Relaxed structures from a DFT study of Sc on Si's site at the Si core of the 30° Shockley partial in SiC (F-43m)

They can include metastable forms and reference structures, such as a clean host or a free molecule. Learned potentials proposed many of the starting structures, and made any amorphous part.

The defect in the perfect supercell (C288ScSi287, net moment 1 μB), relaxed in r2SCAN:
576
Lattice="16.0065 -15.0911 0 16.0065 15.0911 0 0 0 12.3218" pbc="T T T"
Si 17.784 -12.576 -0.001
C 12.449 -10.686 -0.001
C 17.782 -10.691 -0.001
C 8.892 -8.172 -0.001
C 19.555 -8.178 0
Si 16.003 -7.546 -0.001
Si 21.331 -7.548 -0.001
C 16.001 -5.66 -0.001
C 21.307 -5.661 0.016
Si 17.779 -5.031 0
C 17.782 -3.145 0
C 23.116 -3.141 0.001
C 28.459 -3.141 -0.001
Si 19.562 -2.516 0
C 14.229 -0.631 -0.001
C 19.562 -0.628 0
C 24.888 -0.595 0.016
C 30.238 -0.625 -0.001
Si 0.003 0.002 -0.001
Si 16.007 -0.002 -0.001
Si 21.341 0.002 0
Si 26.676 0.011 -0.001
C 10.672 1.883 -0.001
C 16.007 1.885 -0.001
C 21.341 1.889 0
C 26.677 1.896 0.001
Si 7.113 2.511 -0.001
Si 17.786 2.514 -0.001
Si 23.119 2.522 0.001
C 7.111 4.397 -0.001
C 12.452 4.394 -0.001
C 17.786 4.401 0
C 23.119 4.407 0
Si 14.231 5.025 0
Si 19.565 5.031 -0.001
Si 24.898 5.034 -0.001
C 8.89 6.913 -0.001
C 14.232 6.914 0.002
C 19.565 6.918 -0.001
Si 10.685 7.473 0.024
Si 16.012 7.545 0
Si 21.343 7.548 -0.001
C 16.014 9.432 -0.001
Si 12.523 10.071 0.024
C 10.841 9.312 0.292
Si 15.116 -12.575 1.539
C 15.115 -10.69 1.539
C 20.452 -10.69 1.539
Si 11.559 -10.058 1.539
Si 16.893 -10.061 1.539
C 11.559 -8.173 1.539
C 16.891 -8.175 1.54
C 22.23 -8.174 1.539
Si 8.003 -7.543 1.539
Si 13.337 -7.545 1.539
Si 18.668 -7.546 1.54
C 8.004 -5.657 1.538
C 13.336 -5.659 1.539
C 18.66 -5.66 1.545
C 24.004 -5.658 1.541
Si 9.782 -5.03 1.538
Si 15.114 -5.031 1.539
Si 20.434 -5.03 1.547
C 4.448 -3.143 1.539
C 9.782 -3.144 1.539
C 15.116 -3.146 1.539
C 20.447 -3.142 1.542
C 25.785 -3.138 1.54
Si 6.226 -2.514 1.539
Si 11.56 -2.517 1.539
Si 16.894 -2.516 1.54
Si 22.227 -2.512 1.539
Si 27.567 -2.513 1.542
C 0.892 -0.627 1.539
C 6.225 -0.629 1.539
C 11.561 -0.631 1.539
C 16.895 -0.63 1.54
C 22.227 -0.624 1.543
C 27.566 -0.627 1.539
Si 2.67 0.001 1.539
Si 8.004 -0.002 1.539
Si 13.34 -0.005 1.539
Si 18.674 0 1.54
Si 24.002 0.018 1.547
Si 29.345 0.002 1.539
C 2.668 1.887 1.539
C 8.003 1.884 1.54
C 13.341 1.881 1.539
C 18.674 1.887 1.54
C 24.005 1.9 1.545
C 29.344 1.888 1.539
Si 4.446 2.515 1.539
Si 9.782 2.509 1.54
Si 15.119 2.511 1.54
Si 20.452 2.517 1.54
Si 25.786 2.521 1.541
C 9.783 4.396 1.54
C 15.12 4.398 1.54
C 20.453 4.403 1.54
C 25.787 4.406 1.54
Si 6.223 5.03 1.539
Si 11.568 5 1.548
Si 16.899 5.029 1.54
Si 22.231 5.034 1.54
C 16.9 6.916 1.54
C 22.231 6.92 1.539
Si 8.001 7.544 1.542
Si 13.356 7.534 1.55
Si 18.678 7.546 1.54
C 18.679 9.433 1.539
Si 15.149 10.064 1.548
Si 20.457 10.062 1.539
C 15.123 11.949 1.54
Si 16.902 12.579 1.54
Si 25.769 -5.017 1.607
C 11.582 6.882 1.571
C 13.379 9.423 1.571
C 16.006 -13.204 3.079
Si 17.785 -12.575 3.079
C 12.448 -10.689 3.079
C 17.784 -10.69 3.079
Si 14.226 -10.061 3.079
Si 19.562 -10.06 3.079
C 8.891 -8.172 3.079
C 14.225 -8.175 3.079
C 19.561 -8.174 3.079
Si 10.67 -7.545 3.079
Si 16.003 -7.546 3.08
Si 21.339 -7.545 3.08
C 10.669 -5.659 3.079
C 15.999 -5.66 3.081
C 21.335 -5.658 3.082
Si 7.116 -5.029 3.079
Si 12.447 -5.031 3.079
Si 17.776 -5.03 3.082
Si 23.11 -5.027 3.084
C 7.115 -3.143 3.079
C 12.449 -3.145 3.079
C 17.781 -3.144 3.081
C 23.116 -3.141 3.081
C 28.458 -3.145 3.081
Si 3.561 -2.513 3.079
Si 8.893 -2.516 3.079
Si 14.227 -2.518 3.079
Si 19.56 -2.514 3.081
Si 24.892 -2.506 3.084
C 3.559 -0.628 3.079
C 8.893 -0.63 3.079
C 14.229 -0.632 3.079
C 19.56 -0.627 3.081
C 24.895 -0.622 3.081
C 30.235 -0.629 3.079
Si 0.001 0.001 3.079
Si 5.337 0.001 3.079
Si 10.672 -0.004 3.08
Si 16.007 -0.002 3.08
Si 21.339 0.002 3.081
Si 26.675 0.002 3.08
C 5.336 1.887 3.079
C 10.672 1.882 3.08
C 16.008 1.884 3.08
C 21.34 1.89 3.081
C 26.676 1.889 3.08
Si 7.114 2.515 3.079
Si 12.454 2.503 3.082
Si 17.786 2.514 3.08
Si 23.117 2.523 3.083
Si 28.454 2.516 3.079
C 7.114 4.401 3.079
C 12.458 4.387 3.087
C 17.787 4.401 3.08
C 23.118 4.408 3.081
Si 8.893 5.027 3.081
Si 14.235 5.022 3.083
Si 19.565 5.031 3.08
Si 24.897 5.034 3.08
C 8.894 6.916 3.081
C 14.239 6.909 3.087
C 19.566 6.918 3.079
Si 10.674 7.533 3.093
Si 16.017 7.543 3.083
Si 21.344 7.548 3.079
C 10.684 9.423 3.114
C 16.023 9.43 3.087
C 21.345 9.434 3.079
Si 12.462 10.062 3.093
Si 17.798 10.062 3.082
C 17.789 11.948 3.08
Si 14.231 12.577 3.081
Si 15.116 -12.576 4.619
C 15.116 -10.69 4.619
C 20.452 -10.689 4.62
Si 11.558 -10.06 4.619
Si 16.894 -10.061 4.619
C 11.558 -8.174 4.619
C 16.893 -8.175 4.619
C 22.23 -8.174 4.62
Si 8.003 -7.543 4.62
Si 13.336 -7.546 4.619
Si 18.671 -7.545 4.62
C 8.004 -5.657 4.619
C 13.334 -5.66 4.619
C 18.669 -5.659 4.62
C 24.005 -5.657 4.621
Si 9.782 -5.03 4.619
Si 15.112 -5.031 4.62
Si 20.447 -5.029 4.622
Si 25.78 -5.024 4.633
C 4.449 -3.142 4.619
C 9.782 -3.144 4.619
C 15.115 -3.145 4.62
C 20.449 -3.143 4.621
C 25.785 -3.14 4.62
Si 6.227 -2.514 4.619
Si 11.56 -2.517 4.619
Si 16.893 -2.516 4.62
Si 22.227 -2.513 4.623
Si 27.566 -2.514 4.623
C 0.89 -0.628 4.619
C 6.226 -0.628 4.619
C 11.561 -0.632 4.62
C 16.894 -0.629 4.62
C 22.228 -0.626 4.621
C 27.566 -0.628 4.62
Si 2.669 0.001 4.619
Si 8.004 0 4.619
Si 13.341 -0.007 4.62
Si 18.672 0.001 4.621
Si 24.006 0.005 4.622
Si 29.344 0 4.62
C 2.668 1.887 4.619
C 8.004 1.886 4.62
C 13.343 1.877 4.62
C 18.673 1.887 4.621
C 24.007 1.891 4.62
C 29.344 1.887 4.619
Si 4.446 2.516 4.619
Si 9.783 2.512 4.62
Si 15.12 2.509 4.621
Si 20.451 2.517 4.621
Si 25.786 2.517 4.62
C 9.784 4.399 4.62
C 15.123 4.396 4.622
C 20.452 4.404 4.62
C 25.786 4.404 4.62
Si 6.224 5.031 4.62
Si 11.565 5.02 4.623
Si 16.9 5.028 4.621
Si 22.23 5.036 4.62
C 11.569 6.907 4.625
C 16.903 6.914 4.622
C 22.231 6.921 4.62
Si 8.002 7.547 4.623
Si 13.346 7.541 4.624
Si 18.68 7.546 4.621
C 13.351 9.428 4.625
C 18.685 9.432 4.62
Si 15.129 10.06 4.623
Si 20.46 10.063 4.62
C 15.121 11.946 4.62
Si 16.899 12.577 4.62
C 10.675 9.429 6.14
C 16.006 -13.204 6.159
Si 17.785 -12.575 6.16
C 12.448 -10.689 6.159
C 17.784 -10.69 6.159
Si 14.226 -10.061 6.159
Si 19.562 -10.06 6.16
C 8.891 -8.172 6.159
C 14.225 -8.175 6.159
C 19.561 -8.174 6.16
Si 10.67 -7.545 6.16
Si 16.003 -7.546 6.159
Si 21.339 -7.544 6.162
C 10.67 -5.659 6.159
C 16 -5.66 6.158
C 21.336 -5.658 6.16
Si 7.116 -5.029 6.16
Si 12.447 -5.031 6.16
Si 17.776 -5.03 6.158
Si 23.115 -5.029 6.165
C 7.115 -3.143 6.159
C 12.449 -3.145 6.16
C 17.781 -3.144 6.16
C 23.117 -3.142 6.161
C 28.457 -3.145 6.161
Si 3.56 -2.514 6.159
Si 8.893 -2.515 6.159
Si 14.227 -2.518 6.16
Si 19.56 -2.514 6.161
Si 24.895 -2.511 6.165
C 3.559 -0.628 6.159
C 8.893 -0.63 6.159
C 14.229 -0.632 6.161
C 19.56 -0.627 6.16
C 24.895 -0.623 6.16
C 30.235 -0.629 6.16
Si 0 0.001 6.16
Si 5.337 0.001 6.159
Si 10.672 -0.003 6.16
Si 16.007 -0.002 6.161
Si 21.339 0.002 6.161
Si 26.675 0.002 6.161
C 5.336 1.887 6.159
C 10.673 1.882 6.16
C 16.008 1.884 6.162
C 21.34 1.89 6.16
C 26.676 1.889 6.16
Si 7.114 2.515 6.16
Si 12.453 2.505 6.159
Si 17.786 2.514 6.162
Si 23.117 2.523 6.158
Si 28.454 2.516 6.16
C 7.114 4.402 6.16
C 12.457 4.387 6.157
C 17.787 4.401 6.162
C 23.118 4.408 6.159
Si 8.893 5.029 6.161
Si 14.233 5.024 6.16
Si 19.565 5.031 6.161
Si 24.897 5.034 6.159
C 8.894 6.916 6.161
C 14.237 6.91 6.16
C 19.566 6.918 6.161
Si 10.675 7.541 6.16
Si 16.014 7.544 6.16
Si 21.344 7.548 6.16
C 16.023 9.431 6.157
C 21.345 9.434 6.16
Si 12.456 10.059 6.161
Si 17.796 10.062 6.158
C 17.789 11.948 6.159
Si 14.229 12.576 6.161
Si 15.116 -12.575 7.7
C 15.115 -10.689 7.699
C 20.452 -10.69 7.7
Si 11.559 -10.058 7.699
Si 16.893 -10.061 7.699
C 11.559 -8.173 7.699
C 16.891 -8.175 7.699
C 22.229 -8.175 7.701
Si 8.003 -7.544 7.7
Si 13.337 -7.545 7.699
Si 18.668 -7.546 7.699
Si 24.008 -7.543 7.702
C 8.004 -5.658 7.7
C 13.336 -5.659 7.699
C 18.66 -5.66 7.695
C 24.007 -5.658 7.701
Si 9.782 -5.03 7.7
Si 15.114 -5.031 7.699
Si 20.436 -5.03 7.695
Si 25.795 -5.035 7.688
C 4.448 -3.143 7.7
C 9.782 -3.144 7.7
C 15.116 -3.146 7.7
C 20.447 -3.143 7.699
C 25.786 -3.141 7.701
Si 6.226 -2.514 7.699
Si 11.56 -2.517 7.7
Si 16.894 -2.516 7.701
Si 22.228 -2.513 7.703
Si 27.564 -2.514 7.702
C 0.891 -0.628 7.699
C 6.226 -0.629 7.699
C 11.561 -0.631 7.7
C 16.895 -0.63 7.701
C 22.228 -0.625 7.699
C 27.566 -0.626 7.701
Si 2.669 0.001 7.699
Si 8.004 -0.001 7.699
Si 13.34 -0.004 7.701
Si 18.674 0 7.702
Si 24.003 0.016 7.695
Si 29.344 0.001 7.701
C 2.668 1.887 7.699
C 8.004 1.884 7.699
C 13.341 1.882 7.701
C 18.674 1.887 7.702
C 24.005 1.9 7.695
C 29.344 1.888 7.7
Si 4.446 2.515 7.7
Si 9.782 2.511 7.7
Si 15.119 2.512 7.702
Si 20.452 2.517 7.701
Si 25.786 2.521 7.699
C 9.783 4.396 7.699
C 15.12 4.399 7.702
C 20.453 4.403 7.701
C 25.787 4.406 7.699
Si 6.224 5.031 7.701
Si 11.566 5.014 7.693
Si 16.898 5.029 7.702
Si 22.231 5.034 7.7
C 11.575 6.886 7.685
C 16.899 6.916 7.702
C 22.231 6.92 7.7
Si 13.345 7.541 7.696
Si 18.678 7.546 7.701
C 13.373 9.429 7.685
C 18.679 9.433 7.701
Si 15.135 10.061 7.693
Si 20.457 10.062 7.7
C 15.123 11.948 7.699
Si 16.899 12.578 7.699
C 10.761 9.369 9.091
C 16.007 -13.204 9.24
Si 17.784 -12.576 9.24
C 12.449 -10.686 9.24
C 17.782 -10.691 9.239
Si 14.227 -10.059 9.239
Si 19.559 -10.063 9.24
C 8.892 -8.172 9.24
C 14.226 -8.173 9.239
C 19.555 -8.178 9.239
Si 10.67 -7.544 9.24
Si 16.003 -7.546 9.24
Si 21.331 -7.547 9.24
C 10.67 -5.658 9.24
C 16.001 -5.66 9.24
C 21.309 -5.66 9.225
Si 7.115 -5.029 9.24
Si 12.448 -5.031 9.24
Si 17.779 -5.031 9.239
Si 23.092 -5.037 9.241
C 7.115 -3.143 9.24
C 12.449 -3.145 9.24
C 17.782 -3.145 9.241
C 23.117 -3.142 9.241
C 28.459 -3.142 9.24
Si 3.559 -2.514 9.24
Si 8.893 -2.515 9.24
Si 14.228 -2.517 9.241
Si 19.562 -2.516 9.241
Si 24.895 -2.486 9.241
C 3.558 -0.629 9.24
C 8.893 -0.63 9.24
C 14.229 -0.631 9.241
C 19.562 -0.628 9.241
C 24.888 -0.598 9.225
C 30.238 -0.626 9.24
Si 0.001 0.001 9.239
Si 5.336 -0.001 9.239
Si 10.672 -0.003 9.24
Si 16.007 -0.002 9.241
Si 21.341 0.002 9.241
Si 26.675 0.01 9.24
C 5.335 1.885 9.24
C 10.672 1.883 9.24
C 16.008 1.885 9.242
C 21.341 1.889 9.241
C 26.677 1.896 9.239
Si 7.114 2.513 9.239
Si 12.451 2.509 9.241
Si 17.786 2.514 9.242
Si 23.119 2.521 9.24
Si 28.456 2.52 9.24
C 7.112 4.397 9.24
C 12.452 4.395 9.24
C 17.786 4.401 9.242
C 23.119 4.407 9.24
Si 8.891 5.029 9.239
Si 14.23 5.027 9.241
Si 19.565 5.031 9.241
Si 24.898 5.034 9.24
C 8.892 6.913 9.24
C 14.23 6.915 9.242
C 19.565 6.918 9.241
Si 10.681 7.532 9.213
Si 16.01 7.545 9.241
Si 21.343 7.548 9.241
C 16.014 9.432 9.24
C 21.344 9.434 9.24
Si 12.466 10.056 9.213
Si 17.791 10.062 9.24
C 17.788 11.948 9.24
Si 14.229 12.578 9.239
Si 15.12 -12.57 10.78
C 15.117 -10.686 10.78
C 20.444 -10.7 10.78
Si 11.559 -10.058 10.78
Si 16.894 -10.06 10.78
C 11.559 -8.172 10.78
C 16.892 -8.175 10.78
C 22.207 -8.203 10.782
Si 23.976 -7.557 10.775
Si 8.003 -7.544 10.78
Si 13.337 -7.545 10.78
Si 18.669 -7.546 10.78
C 8.004 -5.658 10.78
C 13.336 -5.659 10.78
C 18.664 -5.66 10.781
C 23.833 -5.72 10.781
Si 9.782 -5.03 10.78
Si 15.114 -5.031 10.78
Si 20.442 -5.032 10.78
C 4.448 -3.143 10.78
C 9.782 -3.144 10.78
C 15.116 -3.145 10.781
C 20.449 -3.144 10.781
C 25.787 -2.957 10.781
Si 6.226 -2.515 10.78
Si 11.56 -2.517 10.78
Si 16.895 -2.517 10.781
Si 22.23 -2.515 10.78
Si 27.566 -2.479 10.775
C 0.89 -0.629 10.78
C 6.225 -0.629 10.78
C 11.561 -0.631 10.78
C 16.896 -0.63 10.781
C 22.23 -0.626 10.782
C 27.585 -0.596 10.781
Si 2.668 -0.001 10.78
Si 8.004 -0.002 10.78
Si 13.34 -0.004 10.781
Si 18.674 0 10.781
Si 24.008 0.011 10.78
Si 29.354 0.016 10.78
C 2.665 1.883 10.78
C 8.003 1.884 10.78
C 13.341 1.882 10.781
C 18.674 1.886 10.782
C 24.007 1.897 10.781
C 29.351 1.899 10.78
Si 4.442 2.51 10.78
Si 9.782 2.511 10.78
Si 15.119 2.512 10.781
Si 20.453 2.516 10.781
Si 25.787 2.521 10.781
C 9.782 4.398 10.78
C 15.119 4.4 10.782
C 20.453 4.403 10.781
C 25.787 4.407 10.781
Si 6.213 5.017 10.78
Si 11.562 5.02 10.778
Si 16.898 5.029 10.782
Si 22.231 5.034 10.781
C 11.563 6.911 10.78
C 16.898 6.916 10.782
C 22.231 6.92 10.781
Si 13.343 7.543 10.783
Si 18.677 7.546 10.781
C 13.345 9.431 10.78
C 18.679 9.432 10.78
Si 15.127 10.063 10.778
Si 20.456 10.062 10.78
C 15.121 11.948 10.78
Si 16.899 12.577 10.78
Sc 25.827 -5.057 10.856
C 16.007 -13.204 12.321
Si 14.227 -10.059 12.32
Si 19.559 -10.063 12.32
C 14.225 -8.173 12.321
Si 10.67 -7.544 12.321
C 10.67 -5.658 12.32
Si 7.116 -5.029 12.32
Si 12.448 -5.031 12.32
Si 23.083 -5.035 12.318
C 7.115 -3.143 12.32
C 12.449 -3.145 12.32
Si 3.56 -2.514 12.32
Si 8.893 -2.516 12.32
Si 14.228 -2.517 12.321
Si 24.891 -2.478 12.317
C 3.558 -0.629 12.32
C 8.893 -0.63 12.32
Si 5.336 -0.001 12.32
Si 10.672 -0.003 12.321
C 5.335 1.885 12.32
Si 12.451 2.507 12.32
Si 28.456 2.52 12.32
Si 8.889 5.021 12.32
C 21.344 9.434 12.32
Si 17.793 10.062 12.32
C 17.788 11.948 12.321
Si 14.235 12.582 12.32
